* thermal ALD of Mo3Si on Si-terminated Mo3Si(110) from Mo((CH3)3CN)2(N(CH3)2)2, then SiH2Cl2, doses: 10 Pa for 2 s then 100 Pa for 10 s, with 5 s purges: a mean-field microkinetic model on optB88-vdW//rev-vdW-DF2 (worse than guessing on published processes) (remark: this model missed its lab check; growth from the precursor alone may be false; the model has no sink for the precursor's carbon, so any that stays limits growth; some by-products' volatility is assumed; saturation is unsure, as dense layers rebuild the surface; unlimited, CVD-like growth from an endless supply of gas, off the film's composition, with solid Si3N4 favoured; the precursor alone deposits more if its residues can form a compound) net Mo growth per cycle (300 °C) 0.72 atoms/nm², net Si growth per cycle (300 °C) 1.4 atoms/nm², net Mo growth per cycle (400 °C) 23 atoms/nm², net Si growth per cycle (400 °C) 46 atoms/nm²
* gaseous GaMe(OiPr), name: isopropoxo(methyl)gallium: ωB97X-D3(BJ) Ga-C distance (center to ligand) 1.994 Å, Ga-O distance 1.804 Å, C-Ga-O angle 112 degrees